monoclinic La3Ga2Al4 [C2/m]
functional: DFT (r2SCAN)
remark: metallic, and in good metals electrons carry most of the heat
bulk over shear modulus: 1.28
longitudinal sound speed: 5.28 km/s
transverse sound speed: 3.27 km/s
mean sound speed: 3.60 km/s
Debye temperature: 367 K
minimum lattice thermal conductivity: 0.77 W/(m K)

orthorhombic CaCu2Au10 [Fmmm]
functional: DFT (r2SCAN)
energy of formation: -0.21 eV per atom

Ca3Al11 [Immm]
functional: DFT (r2SCAN)
colour CIELAB (L*): 84
colour CIELAB (a*): 0.00
colour CIELAB (b*): -4
colour CIELAB (C*): 4

LiTl2SbSe4 [I-4]
functional: r2SCAN+rVV10
electron density of states mass: 1.1 m_e
effective density of conduction states at 300 K: 2.9e+19 per cm³
distance to the next conduction band: 1.31 eV
hole mass: 0.79 m_e
hole density of states mass: 1.2 m_e
effective density of valence states at 300 K: 3.5e+19 per cm³

monoclinic Ba3Sr2Pt2 [C2/m]
functional: DFT (r2SCAN)
electrons per atom (filled shells, Ba 5p): 6.0
band centre from the Fermi level (filled shells, Ba 5p): -14.40 eV
electrons per atom (filled shells, Pt 5d): 9.5
band centre from the Fermi level (filled shells, Pt 5d): -2.86 eV

orthorhombic TaRh2Pt3 [Fddd]
functional: DFT (r2SCAN)
states at the Fermi level per eV per atom of its element (Ta 5d): 0.40
states at the Fermi level per eV per atom of its element (Rh 4d): 1.12
states at the Fermi level per eV per atom of its element (Pt 5d): 0.66

monoclinic Ba8Rh2Au3 [C2/m]
functional: DFT (r2SCAN)
resistivity times mean free path along worst axis: 61.8 ×10⁻¹⁶ Ω m²
spin polarisation of current: -2 %

tetragonal Rh2WIn [P4/mmm]
functional: DFT (r2SCAN)
unscreened plasma energy of free electrons: 5.79 eV
least unscreened plasma energy over polarisations: 5.71 eV
lowest plasmon: 13.41 eV
plasmonic quality −ε1/ε2 at 633 nm: 0.13
sunlight absorbed by an opaque piece: 38 %
daylight through a 10 nm film: 18 %